Q: What does LDA give for Zr4Nb2SiCN4 (Cm) (remark: doubtful: it includes the strain energy of another functional's geometry)?
A: The alloy formation enthalpy from the Cm parent compounds Zr2NbCN2 and Zr2NbSiN2 is 44.26 meV atom⁻¹.